DFT (PBEsol) gives a SrCaGe(10-10) slab [P-62m, hexagonal] (20.8 Å slab) a WF of 2.28 eV.

WC predicts that a Rh2Ni3(001) slab [Immm, orthorhombic] (6.4 Å slab) has a WF of 4.39 eV.

DFT (PBEsol) predicts that a Ni3Cu2Ga(11-20) slab [P-3m1, trigonal] (7.9 Å slab) has a WF of 4.94 eV.

r2SCAN meta-GGA predicts that a WAg(001) slab [Cmme, orthorhombic] (9.3 Å slab) has a WF of 4.57 eV.

r2SCAN meta-GGA gives the (10-11) surface of Ta7Ni6 [R-3m] (4.2 Å film) a WF of 4.32 eV.

HSE06 hybrid DFT predicts that the (100) surface of ZrNbN [P4/nmm] (9.9 Å film) has a WF of 3.10 eV.

DFT (PBEsol) predicts that a Hf2ZrC3(110) slab [I4/mmm, tetragonal] (6.9 Å slab) has a WF of 3.96 eV.

r²SCAN+SOC gives the (110) surface of ThSi2-type YSi2 [I41/amd] (11.1 Å film) a WF of 3.89 eV. When YSi2 (phase not stated) is measured, the work function is 3 eV.

HSE12+SOC predicts that the (100) surface of YCu2Zn [Pnma] (3.4 Å film) has a WF of 3.65 eV.

DFT-LDA predicts that a (111) thin film of IrRh3 (film thickness ~11 Å) has a WF of 5.63 eV.

r2SCAN meta-GGA predicts that an ordered In0.8Ga0.2P0.4As0.6(100) slab [C2, monoclinic] (4.7 Å slab) has a WF of 4.20 eV.

DFT (PBEsol) predicts that a (001) film of MoIrAl (about 11 Å thick ({10-10} on the underlying hexagonal axes), with Ru for the outermost Al) has a WF of 4.99 eV.

r2SCAN meta-GGA gives a (10-10) thin film of ScInTe2 (film thickness ~11 Å, plane indexed on the ordered lattice, Ag replacing the outermost In atoms) a WF of 3.90 eV.

SOGGA gives a Hf5TaFe4(110) slab [P4/mmm, tetragonal] (8.8 Å slab) a WF of 4.22 eV.

r²SCAN+SOC predicts that the (010) surface of Sc4BBrCl4 [C2/m] (5.3 Å film) has a WF of 2.61 eV.

r2SCAN meta-GGA predicts that the (10-10) surface of Ba2Cu6P3 [P-62m] (20.0 Å film) (remark: doubtful: the cells may differ in a second way, such as a distortion that only some of them made, so their differences needn't come from the stated change) has a WF of 2.60 eV.

optB88-vdW gives an ordered Hf0.5Ti0.5N(11-20) slab [P63/mmc, hexagonal] (7.7 Å slab) a WF of 3.65 eV.

HSEsol gives tellurium-site iodine (site 2 of 4) in a sheet of TaMoTe4 (substitution level 1/24) (remark: doubtful) a WF of 5.11 eV.

N12 predicts that a MgY4In3(100) slab [I4/mmm, tetragonal] (5.2 Å slab) has a WF of 3.27 eV.

HSE06 hybrid DFT gives a (110) thin film of CV2 (thickness ≈ 7 Å, Mo substituted for the outermost V) a WF of 3.31 eV.

vdW-DF3-opt2 predicts that a (110) thin film of LaSb (lanthanum antimonide) (thickness ≈ 15 Å, Y substituted for the outermost La) (remark: doubtful) has a WF of 4.07 eV.

r2SCAN meta-GGA gives a (100) film of Pt4In (about 9 Å thick ({310} on the underlying cubic axes), with Ni for the outermost Pt) (remark: doubtful) a WF of 4.59 eV.

TM gives the (010) surface of Au6In3Sb2 [P21/c] (11.3 Å film) a WF of 4.37 eV.

r2SCAN meta-GGA predicts that a MgAgBi(001) slab [P4/nmm, tetragonal] (13.7 Å slab) (remark: doubtful) has a WF of 3.70 eV.

HSE06 hybrid DFT gives a MgNbOsGa(110) slab [F-43m, cubic] (19.9 Å slab) (remark: doubtful) a WF of 4.23 eV.

vdW-DF3-opt2 predicts that an atomically thin sheet of WReS4 [Pmmn, orthorhombic] (2-layer-thick film) has a WF of 4.56 eV.

HSE06 hybrid DFT predicts that a WRu12(001) slab [Im-3, cubic] (10.7 Å slab) has a WF of 4.87 eV.

r2SCAN meta-GGA gives a (100) thin film of AuCu2In4 (film thickness ~11 Å, plane indexed on the ordered lattice, Sn replacing the outermost In atoms) a WF of 4.43 eV.

r2SCAN meta-GGA predicts that the (110) surface of Pt2Pd [I4/mmm] (3.9 Å film) has a WF of 5.58 eV.

BEEF-vdW gives a BaCa2Zn2Ga2(11-20) slab [R-3m, rhombohedral] (11.4 Å slab) a WF of 3.32 eV.

PBEsol+SOC gives the (11-20) surface of beta-USi2 [P6/mmm] (6.0 Å film) a WF of 3.92 eV. Experimentally, USi2 (phase not stated) has a work function of 3 eV (thermionic emission).

MS-PBEl predicts that a LaNi2In(11-20) slab [R-3m, rhombohedral] (8.8 Å slab) has a WF of 3.53 eV.